Calculated properties

CdSb-type zinc monoarsenide, (010) surface plane, 11.0 Å film by PW91 -> electron affinity 4.03 eV
Cd2Zn2S3Te in P3m1, (11-20) surface plane, 10.1 Å film by PBE0+D3(BJ) -> electron affinity 3.21 eV
ZnAl2P2I2 in Fmm2, sheet, 1 layer by PBE+D3(BJ) (remark: doubtful) -> electron affinity 3.38 eV
In2GaP3 in I-4m2, (100) surface, 6.1 Å film by HSE06@PBE -> electron affinity 4.56 eV
In2PSb in P3m1, (11-20) surface plane, 4.4 Å film by DFT (PBE) -> electron affinity 3.62 eV
bismuth antimonide (BiSb) in R3m, (11-20) surface plane, 11.1 Å film by LAK -> electron affinity 4.19 eV
rocksalt cadmium(II) oxide, (001) surface plane, 7.1 Å film by r²SCAN+D3(BJ) -> electron affinity 4.72 eV
Mg2AsCl in R3m, (11-20) surface plane, 8.7 Å film by DFT (PBEsol) -> electron affinity 4.42 eV
HgMg4Te5 in I-4, (100) surface, 15.3 Å film by r2SCAN meta-GGA -> electron affinity 4.84 eV
lithium zinc nitride (LiZnN) in F-43m, (110) surface plane, 5.2 Å film by DFT (PBEsol) -> electron affinity 3.34 eV
SrLaI4 in C2/c, (001) surface plane, 12.4 Å film by DFT (PBE) -> electron affinity 2.42 eV
Sr2TiSnO6 in I4/m, (100) surface plane, 8.5 Å film by DFT (PBEsol) -> electron affinity 3.97 eV
Cd3SeS2 in Imm2, (100) surface, 10.4 Å film by r2SCAN meta-GGA -> electron affinity 4.24 eV
ZrSn2S6, sheet by DFT (PBE) -> electron affinity 5.66 eV
Ta2O5, (010) film, about 13 Å thick by r2SCAN meta-GGA -> electron affinity 4.53 eV
TiSnS4 in Imma, (110) surface plane, 7.6 Å film by PBE+rVV10L -> electron affinity 5.59 eV
Li2PdH4 in I4/mmm, (101) surface plane, 3.7 Å film by DFT (PBEsol) -> electron affinity 3.27 eV
α-copper indium selenide, (110) surface plane, 4.2 Å film by PBE+D3(BJ) -> electron affinity 3.85 eV; vs observed: CuInSe2 (I-42d): electron affinity = 4.58 eV
cubic argentous oxide in Pn-3m, (111) surface plane, 5.4 Å film by r2SCAN meta-GGA -> electron affinity 4.56 eV
Cd2Zn2Se3Te in Cm, (010) surface plane, 8.4 Å film by PBE+D3 -> electron affinity 3.87 eV
AlGaN2 in R-3m, (10-10) surface plane, 3.4 Å film by DFT (PBEsol) -> electron affinity 4.95 eV
Sn2GeSeTe2 in P3m1, (11-20) surface, 6.5 Å film by DFT (PBEsol) -> electron affinity 4.22 eV
Sb2AsClBr2 in Pmn21, sheet, 2 layers by MS2 (remark: doubtful: the cells may differ in a second way, such as a distortion that only some of them made, so their differences needn't come from the stated change) -> electron affinity 4.39 eV
Ge3H, isolated sheet by r2SCAN meta-GGA -> electron affinity 3.80 eV
α-quartz SiO2 in P3221, (0001) surface, 5.5 Å film by DFT (PBEsol) -> electron affinity 4.78 eV; vs observed: SiO2 (amorphous): electron affinity = 0.9 eV (298 K)
carbon (C), substitutional Li atom in a sheet, 1.39% Li by HSE06 hybrid DFT (remark: doubtful: the k-mesh, or the interpolation on it, may be too coarse) -> electron affinity 3.50 eV
SnSiO4 in Cmmm, (010) surface, 6.5 Å film by PBEsol+D3(BJ) -> electron affinity 6.04 eV
SnGeO2, sheet by BLYP -> electron affinity 2.49 eV
In3P2As in P3m1, (11-20) surface plane, 6.2 Å film by DFT (PBEsol) -> electron affinity 4.61 eV
delafossite CuRhO2 in R-3m, (11-20) surface, 9.2 Å film by PW91 -> electron affinity 4.37 eV
SnSi2Ge3 in I-4m2, (100) surface plane, 6.1 Å film, hydrogen-capped by DFT (PBEsol) -> electron affinity 3.47 eV
MoTeSe, sheet by HSE06@PBE (remark: doubtful) -> electron affinity 3.51 eV